Crystal & Space group & Case & Method & Remark & Result \\
\hline
amorphous indium gallium zinc oxide with an atomic ratio of In:Ga:Zn = 3:1:1 & - & Ga atom (with a share of the trapped electrons; neighbours O at 1.93, 1.94 and 2.00 Å; nearest metal In at 2.66 Å; 2.24 Å from the defect) at an O vacancy holding one H (charge -1; as H on metal; the missing O was bonded to 2 In and 1 Ga; nearest metals In at 2.0 Å, Ga at 2.2 Å, In at 2.3 Å, In at 3.4 Å and Ga at 3.6 Å) & r2SCAN & such values missed their lab check; a learned potential made the glass; metals trap two of the electrons, and in HSE06 such forms are almost never as stable as charge +1 & quadrupole coupling C_Q of ⁷¹Ga 15.4 MHz; field-gradient asymmetry η 0.28 \\
bare monoclinic ZrO2(001) & - & ordered monolayer of the carboxylic acid C7H6O2 (R-COOH → RCOO* + H*, R = phenyl, H* on a surface anion) & rev-vdW-DF2 & this kind of calculation missed its lab check; at one density or more, includes a rearrangement of the surface & packing density with the lowest energy per molecule (out of 2.48 and 3.73) 2.48 molecules/nm² \\
dissociation of adsorbed HCOOH into adsorbed HCO and adsorbed OH on Ir(111) bearing 3.1 acetylacetonate ligands per nm² & - & 1.61 nm² cell, acac: acetylacetonate & rev-vdW-DF2 & this method missed its lab check on clean surfaces' barriers; the layer rearranges into a lower form than its reference; the layer has a lower arrangement that the search missed; counts from the reactant's rearranged layer; the top may be too high, as its layer is in a higher form than the reactant's; the search may have missed a lower arrangement of the layer & activation barrier from the adsorbed reactant 0.89 eV \\
amorphous indium gallium zinc oxide with an atomic ratio of In:Ga:Zn = 2:1:3 & - & O atom (bonded to 2 Ga and 2 Zn; 2.83 Å from the defect) at an O vacancy (charge 0; the missing O was bonded to 1 In, 1 Ga and 1 Zn; nearest metals Ga at 1.7 Å, Zn at 1.7 Å, In at 2.2 Å, In at 3.0 Å and Zn at 3.3 Å) & r2SCAN & such values missed their lab check; a learned potential made the glass & quadrupole coupling C_Q of ¹⁷O 1.69 MHz; field-gradient asymmetry η 0.86 \\
MIM structure with a monoclinic HfO2(010) dielectric, TiN(001) electrodes and 7.5 × 10¹⁴ cm⁻² of excess O & - & Ti atom (bonded to 6 N at 1.96 to 2.34 Å; bonded to the added N; 0.3 Å into the electrode from the electrode's outer plane) at N on O's site (1.5 Å into the monoclinic HfO2(010) from the electrode's outer plane) in a stack & r2SCAN & one small model of the interface; includes a wider rearrangement of the stack & Bader charge of Ti (ground state) 1.95 e \\
α-cristobalite SiO2(101) with 4.9 Q3 silanols (single Si-OH) per nm² & - & reaction O-Ta(NMe2)4* + NH3 → O-Ta(NH2)(NMe2)3* + HNMe2 (co-reactant's ligand exchange; following O-H* + Ta(NMe2)5 → O-Ta(NMe2)4* + HNMe2; the grafted Ta is bonded to one O of the surface), surface cell area 1.63 nm² & r2SCAN+rVV10 & not checked against measurements & adsorption energy before reaction (negative if bound) -0.62 eV; reaction energy (from the separated reactants to the separated products) 0.23 eV; reaction energy (from the separated reactants to the separated products, at the best site found) -0.11 eV; reaction energy (from the separated reactants to the adsorbed products, before desorption) -0.67 eV; desorption energy of the gaseous product 0.90 eV \\
W2C & P-31m & Bi migration by the vacancy mechanism, on W's site, paired with a vacancy of W & r2SCAN & this method missed its lab check & activation energy of diffusion at a fixed vacancy concentration 1.86 eV \\
amorphous gallium-zinc oxide (5:1 Ga:Zn) & - & O atom (bonded to 3 Ga at 1.87 to 1.94 Å), melt-quench model no. 4, without defects & HSE06 on r2SCAN geometries & such values missed their lab check; a learned potential made the glass & quadrupole coupling C_Q of ¹⁷O 5.48 MHz \\
fluorinated monoclinic HfO2(-111) surface with 18.3 F atoms per nm² & - & one impact of a neutral 5 eV Cl atom, normal incidence at 0 K, aimed 0.1 Å off the highest Hf, the path missing an F 1.8 Å above the top by 0.54 Å and a top-level Hf by 0.10 Å, when the force on the projectile is largest & RPBE on r2SCAN geometries & not checked against measurements; one trajectory, not a mean & potential energy (relative to the slab at rest and the projectile far away) 2.39 eV \\
S segregated at the Σ5 (210)[001] symmetric tilt grain boundary in bcc W & - & A = 0.90 nm² per solute & r2SCAN & not checked against measurements & free-surface segregation energy from a substitutional site in bulk W (negative if bound) (solute left where the cleavage finds it) -6.07 eV \\
fluorinated ZnO(10-10) surface of wurtzite, 11.9 F per nm² & - & W atom (in F6W; bonded to 6 F, and to O of the surface) of reacted WF6 (split into F5W (on O and Zn) and F (on Zn)), at a coverage of 0.75/nm² & r2SCAN on r2SCAN+rVV10 geometries & the surface is metastable, as it has a lower form; other products may be lower; less sure, as electrons probably drifted into a level that the hole pulls down & Bader charge of W (with the core hole, counting its charge) 3.10 e; adsorbate's gain of Bader electrons with the core hole (which overstates the charge transfer) 0.61 \\
isolated slab with 6 metal-atom layers built from bulk P21/c HfO2 in the (-111) orientation & - & with 2 H2O taken up on each face, doped with 1 Si for Hf per 44 Å² cell, dopants in the outermost cation layer & r2SCAN on r2SCAN+rVV10 geometries & the same calculation in r2SCAN+rVV10 missed its lab check; includes a lasting rearrangement of the host & segregation energy from the film's middle (negative if favorable) -1.327 eV per Si \\
wurtzite AlN carrying Ca on the cation sublattice at 2.08% site occupancy and O on the anion sublattice at 2.08% site occupancy & - & zero stress, single Al47CaN47O SQS, lowest-energy unconstrained switching path found, 48 f.u. reversed & HSE06 on r2SCAN+rVV10 geometries & not checked against measurements & switching barrier 83.3 meV per formula unit \\
Mo & #229 & cleavage along a (100) plane doped with Al at Mo sites, Al areal density 2.52 nm⁻², i.e. 1 per 4 in-plane primitive cells, uncharged cell, interlayer spacing 1.58 Å at the cut & r2SCAN+rVV10 on r2SCAN geometries & the same calculation in r2SCAN missed its lab check; r2SCAN probably overstates the clean faces' magnetism & change in the relaxed work of separation per Al atom (its segregation energy from the crystal to the new surface, negative if it embrittles) -1.32 eV; relative change in the relaxed work of separation (from the pure crystal's) -7.1 % \\
amorphous indium gallium zinc oxide with an atomic ratio of In:Ga:Zn = 1:3:6 & - & Zn atom (bonded to 4 O at 1.95 to 2.06 Å), melt-quench model no. 8, without defects & HSE06 on r2SCAN geometries & such values missed their lab check; a learned potential made the glass & quadrupole coupling C_Q of ⁶⁷Zn 8.9 MHz \\
amorphous indium gallium zinc oxide with an atomic ratio of In:Ga:Zn = 2:1:2 & - & Ga atom (bonded to 4 O; 2.80 Å from the defect) at an O vacancy (charge +2; the missing O was bonded to 1 In, 1 Ga and 1 Zn; nearest metals Zn at 2.7 Å, Zn at 2.7 Å, Ga at 2.8 Å, In at 3.1 Å and Ga at 3.6 Å) & HSE06 on r2SCAN geometries & such values missed their lab check; a learned potential made the glass; includes a lasting rearrangement of the glass; the sign means little, as η is near 1 & quadrupole coupling C_Q of ⁷¹Ga -26.9 MHz \\